Computed values

1. SnBa2F8 (space group C2/m, No. 12): PET-MAD-S 1.6 (machine-learned potential) mean atomic volume 18 A^3/atom
2. InKS (space group P21/m, No. 11), (001)-plane biaxial strain: +2%: r²SCAN mean atomic volume 31 A^3/atom